Computed values

| Formula | Symmetry | Case | Theory | γ$_{surf}$ [J m-2] |
|---|---|---|---|---|
| Sc2Au4ZnGa | R-3m | (10-10) surface, 4.0 Å film | DFT (PBEsol) | 1.28 |